Simulation summary

Within r2SCAN-D4//ωB97X-D3(BJ), gaseous NEt3 (name: triethylamine) (remark: this method's mean absolute error is over its lab check's limit) is found to have a vertical ionization energy of 7.70 eV.